DFT results

formula, space group, case, method, result
monoclinic Bi2Pd6Sn, "Cm, monoclinic", "gallium substitutional on tin (Ga_Sn), sublattice concentration 1/4", optB88-vdW, DOS within ~0.4 eV of EF 0.411 states/eV per atom
orthorhombic In4NP3, "Amm2, orthorhombic", "germanium substitutional on indium (Ge_In) (next to 4 P), sublattice concentration 1/16", PBEsol, energy of substitution -0.5 eV